{"compound": "(0001)-oriented Ni₃TlS₃ surface", "space_group": "R3̄", "system": "no spin", "method": "r2SCAN", "work function [eV]": 3.2}
{"compound": "YSb3Se6", "space_group": "P21/m", "system": "Na on Sb's site", "method": "a hydrogen-like model (on r²SCAN+rVV10's band mass)", "remark": "a hydrogen-like estimate", "defect's acceptor level by HSE06, above the valence-band top [eV]": 0.01, "defect's deepest level by HSE06, from the nearer band edge [eV]": 0.05}
{"compound": "Al₃Ca", "space_group": "P6₃/mmc", "method": "r2SCAN", "calculated band gap [eV]": 0.0}
{"compound": "Hg₇WAs₁₆", "space_group": "P1", "method": "r2SCAN", "formation energy [eV per atom]": 0.2}
{"compound": "K2Ga4O7", "space_group": "P21/c", "method": "r²SCAN+rVV10", "net magnetic moment [μB per atom]": 0.0}
{"compound": "Al₉Co₂Na", "space_group": "P6/mmm", "method": "r2SCAN", "density [g/cm³]": 3.12, "energy above competing phases [meV/atom]": -15, "cohesive energy [eV/atom]": 3.85, "states at Fermi level [per eV per atom]": 0.20}
{"compound": "RuHf₁₆Zn₁₅O₄₈", "space_group": "P1", "method": "r2SCAN", "bulk modulus [GPa]": 191}
{"compound": "Ga₂Co₂Ge", "space_group": "P3̄m1", "method": "r2SCAN", "shear modulus [GPa]": 82, "Young's modulus [GPa]": 210}
{"compound": "FeCrP₂O₈", "space_group": "P2₁/m", "method": "r²SCAN+U", "calculated least direct gap [eV]": 2.18}
{"compound": "FeLaSi", "space_group": "P4/nmm", "method": "r2SCAN", "formation energy [eV per atom]": -0.5}
{"compound": "Pt₃Pr₄Te", "space_group": "Cmcm", "method": "r2SCAN", "remark": "4f moments left out", "net magnetic moment [μB per atom]": 0.0}
{"compound": "Ta4N5", "space_group": "I4/m", "method": "PBEsol", "mean surface energy of the equilibrium shape [J/m²]": 1.684, "share of the equilibrium shape on its main form of face [%]": 58, "flatness of the equilibrium shape": 1.03, "elongation of the equilibrium shape": 1, "sphericity of the equilibrium shape": 0.83, "formation energy of a 5 nm particle [eV per atom]": -1.095}